r²SCAN+U gives AgAsO<sub>4</sub> (C2/c) a formation energy of -0.9 eV/atom.
r²SCAN predicts that Nb<sub>3</sub>S<sub>4</sub> (P6<sub>3</sub>/m) has a bulk modulus of 94 GPa.
r²SCAN+U predicts that TiNa<sub>3</sub>F<sub>6</sub> (P2<sub>1</sub>/c) has a lowest optical vibration at Γ of 51 cm⁻¹.
r²SCAN gives Ta<sub>3</sub>HfSi<sub>2</sub> (Fmm2) a formation energy of -0.6 eV/atom.
r²SCAN, from the Fermi surface gives SrZnGa (Imm2) a mean plasma frequency of 3.40 eV.
PBEsol+DMFT at 600 K with a fixed double counting, paramagnetic gives FeCuBi<sub>2</sub>O<sub>6</sub> (R3) (double counting: fixed, kelvin: 600) a paramagnet's gap by DMFT of 0.0 eV, a paramagnet's largest lasting local moment along one axis by DMFT of 3.34 μB and a largest instantaneous local moment along one axis by DMFT of 3.54 μB.
r²SCAN predicts that In<sub>5</sub>Au<sub>3</sub>Pr<sub>2</sub> (Cmc2<sub>1</sub>) has a shear modulus of 35 GPa and a Young's modulus of 92 GPa.
r²SCAN+D4 gives GeSiTe<sub>3</sub> (P2<sub>1</sub>/c) (temperature: 300) a lattice thermal conductivity in its best direction at 300 K by the Boltzmann equation in r2SCAN of 1.03 W/(m K), a mean lattice thermal conductivity with one isotope of each element at 300 K by the Boltzmann equation in r2SCAN of 0.62 W/(m K), a share of the heat-carrying phonons' scattering that is by four-phonon collisions at 300 K by the Boltzmann equation in r2SCAN of 13.6 %, a free path beyond which half of the heat is carried at 300 K by the Boltzmann equation in r2SCAN of 10.2 nm, a lattice thermal conductivity along a at 300 K by the Boltzmann equation in r2SCAN of 0.58 W/(m K) and a lattice thermal conductivity along b at 300 K by the Boltzmann equation in r2SCAN of 0.42 W/(m K).
r²SCAN gives the (210) surface of PdB2O4 (I-42d) a surface energy of 1.3 J/m2.
r²SCAN gives A-site-ordered perovskite Mn<sub>4</sub>Cu<sub>3</sub>BiO<sub>12</sub> a net magnetic moment of 0.5 μB/atom.
r²SCAN predicts that a magnesium niobate(211) slab (Pbcn) has a surface energy of 1.1 J/m2.
r²SCAN predicts that WTi<sub>3</sub>C<sub>4</sub> (R-3m) has a density of 7.67 g/cm³, an energy above competing phases of 57 meV/atom, a cohesive energy of 7.31 eV/atom and a states at Fermi level of 0.23 per eV per atom.
r²SCAN predicts that a skutterudite Co<sub>4</sub>KSb<sub>12</sub>(110) slab has a surface energy of 0.8 J/m2.
r²SCAN+rVV10 gives Si4Se3S (Pmn21) a formation energy of 0.1 eV/atom.
r²SCAN gives NaScHfO4 (Pmc21) a bulk modulus of 127 GPa.
HSE predicts that MnCd<sub>3</sub>Te<sub>4</sub> (Pmm2) has a computed band gap of 1.9 eV.